{"formula": "bare monoclinic HfO2(-111)", "case": "surface Hf atom (bonded to 6 O, and to N of the adsorbate; 0.9 Å below the adsorbate-free surface's top heavy atom) beside reacted SiH2(NHtBu)2 (split into C4H12NSi (on Hf and O) and C4H10N (on Hf)), coverage 0.76 per nm²", "xc": "HSE06 ΔSCF on r²SCAN+rVV10 geometries", "remark": "its lab check passed, but had no case like this; its calibration, in a metal, may not carry over; other products may be lower; less sure for a transition metal in a compound", "Hf 4f7/2 XPS binding energy referred to the vacuum level of the surface before adsorption and calibrated to a single measured peak [eV]": 21.84}
{"formula": "3C-SiC", "sg": "F-43m", "case": "vacancy of Si next to interstitial H, 3C polytype, charge 0, spin 3/2, about C3v symmetry, nucleus: Si with 4 C at 1.85 to 1.89 Å, 1.85 Å from the atom with the most spin, mean of 6 alike", "xc": "DD-PBE0 on HSE06 geometries", "remark": "a state with opposed spins is lower; not HSE06's ground state; the isotropic part lacks core polarization", "isotropic part of the ²⁹Si hyperfine tensor [MHz]": 9.97, "anisotropic HF interaction constant b for ²⁹Si (defined by A∥ = a + 2b) [MHz]": 0.16}